{"compound": "4H-silicon carbide", "space_group": "P63mc, No. 186", "system": "S–Be defect pair (SC–BeSi), most stable geometry for each charge state", "method": "DD-r²SCAN", "remark": "not checked against measurements", "Ω_rel at q = 0 [Å^3]": 6.8, "rate of change of formation energy with (001) in-plane biaxial tensile strain at charge 0 [meV/%]": -179, "strain derivative of the defect formation energy for uniaxial stress along [100] (tensile strain positive), charge state 0, minimum over defect orientations [meV/%]": -77, "maximum ∂E_form/∂ε over orientations, uniaxial tension along [100] with lateral relaxation, charge state 0 [meV/%]": -69}
{"compound": "monoclinic hafnium oxide", "system": "Li–Sn defect pair (Li(i)–Sn(Hf)), most stable geometry for each charge state", "method": "DD-r²SCAN", "remark": "not checked against measurements", "charge-state +1 relaxation volume, Fermi level pinned to the valence band edge [Å^3]": 3.0, "relaxation volume for q = +1, EF at the CBM [Å^3]": 4.3, "rate of change of the formation energy with equibiaxial tensile strain in (001), charge +1, Fermi level at the top of the valence band [meV/%]": 13, "rate of change of formation energy with axial tensile strain, stress applied along [100] only, charge +1, electron chemical potential at the valence band maximum [meV/%]": -2}